| Compound | Functional | Remark | Result |
|---|---|---|---|
| SrCaSn(001)/ZnTe(111)B | r²SCAN+rVV10 with HSE06 band edges | - | valence offset (film less substrate) 0.86 eV; conduction offset (film less substrate) -0.55 eV |
| I-42d ZnSnSb2(110) on Cmcm MgTi2O5(001) | r²SCAN+rVV10 with HSE06 band edges | - | valence offset (film less substrate) 3.04 eV; conduction offset (film less substrate) -1.05 eV |
| TeO2(100)/SrO2(001) | r²SCAN+rVV10 with HSE06 band edges | - | valence offset (film less substrate) -0.59 eV; conduction offset (film less substrate) -1.17 eV |
| F-43m InP(110) on F-43m InAs(110) | r²SCAN+rVV10 with HSE06 band edges | - | valence offset (film less substrate) -0.45 eV |
| TiS2(0001)/SrS2(112) | r²SCAN+rVV10 with HSE06 band edges | - | valence offset (film less substrate) -0.02 eV; conduction offset (film less substrate) -1.78 eV |
| InBO3(10-11)/ScAl3N4(010) [wurtzite (11-20)] | r²SCAN+rVV10 with HSE06 band edges | - | valence offset (film less substrate) -1.45 eV; conduction offset (film less substrate) -1.73 eV |
| ZnGeP2(110)/CuInS2(110) | r²SCAN+rVV10 with HSE06 band edges | not checked against measurements | valence offset (film less substrate) 0.19 eV; conduction offset (film less substrate) 0.87 eV |
| F-43m TiPtGe(100) on Fm-3m PbS(100) | r²SCAN+rVV10 with HSE06 band edges | - | valence offset (film less substrate) 0.34 eV |